| compound | space group | case | functional | remark | result |
|---|---|---|---|---|---|
| intermetallic HfZr$_{2}$ | P6/mmm, #191 | (11-20) slab, film 9.9 angstroms in thickness | BLYP | - | work function 3.79 eV |
| intermetallic Sc$_{6}$AlSn | P4/mmm, #123 | Cd replacing Sn, substitution level 1/4 | r2SCAN | - | lattice constant a 4.467 Å; lattice constant c 8.933 Å; mean distance from the doped site to its 12 nearest neighbours 3.190 Å; change in volume per atom -0.077 % |
| SrNi4P2 | P42/mnm | (001) surface, 7.0 Å film | r2SCAN+rVV10 | - | surface energy 1.69 J/m² |
| magnesium yttrium sulfide MgY$_{2}$S$_{3}$ | P-3m1, #164 | - | PBEsol | - | shear modulus (Hill average) 48.32 GPa; Young's modulus (Hill average) 123.0 GPa; elastic constant C11 147.4 GPa; elastic constant C12 51.56 GPa; elastic constant C13 68.82 GPa; elastic constant C33 136.5 GPa |
| ZnAlNO | Pmc2$_{1}$, #26 | As replacing O, substitution level 1/8 | DD-RSH-CAM | doubtful | calculated widest gap near the Fermi level 1.840 eV |
| AlGaSi2O6 | P31m | - | PBEsol | - | energy of formation -2.53 eV per atom |
| Ga$_{2}$Al$_{2}$AsSb$_{3}$ | Cm, #8 | (010) slab, film 4.3 angstroms in thickness | PBEsol | - | ionization potential 5.09 eV |
| LiPoSeS | F222, #22 | - | AM05 | - | density of states within about 0.4 eV of the Fermi level 0.221 states/eV per atom |
| intermetallic Ir$_{13}$AuRh$_{2}$ | Cm, #8 | near configuration | r2SCAN | - | shortest distance between the two Au atoms 2.746 Å |
| intermetallic Ba$_{2}$SrPd$_{4}$Sn$_{3}$ | P-4m2, #115 | neutral Pd vacancy defect (site 3 of 3), simulation box of 30 atoms | HISS | - | density of states within about 0.4 eV of the Fermi level 0.514 states/eV per atom |
| two-layer pseudowollastonite (CaSiO3) | C2/c | Fe substituting for Si (site 1 of 2), 1 in 6 | PBEsol | - | net spin moment of the cell 4 μB; largest spin moment on one atom 2.745 μB |
| Ta$_{3}$Si$_{5}$C$_{8}$ | P3m1, #156 | - | PBEsol+SOC | - | density of states within about 0.4 eV of the Fermi level 0.312 states/eV per atom |
| Au5Ag4 | I4/mmm | neutral Ag vacancy, 27-atom cell, Au-rich | r2SCAN+SOC | - | defect formation energy 0.52 eV |
| Na$_{4}$Lu$_{4}$Se$_{5}$S$_{3}$ | Cm, #8 | - | PBEsol | - | mean electron mass 0.46 electron masses |
| strontium niobium titanium oxide Sr$_{3}$NbTi$_{2}$O$_{9}$ | P-3m1, #164 | - | r2SCAN | - | density of states within about 0.4 eV of the Fermi level 0.190 states/eV per atom |
| indium manganese iodide InMnI$_{3}$ | - | (110) surface slab, roughly 8 angstroms thick, using the ordered phase's crystallographic axes | PBEsol+DMFT | not the ground state | largest lasting moment of a d shell in the paramagnet 4.843 μB; largest instantaneous moment of a d shell 4.859 μB |